Simulation summary

When grain-boundary diffusion of In along the Σ11 (113)[1-10] symmetric tilt boundary of fcc Ir is calculated with RPBE (remark: the same calculation in r2SCAN missed its lab check), the relative stability of substitutional In (energy above the lowest-energy In state there) is 0.00 eV and the energy of the In–vacancy complex on Ir sites above the most stable In configuration there is 0.51 eV.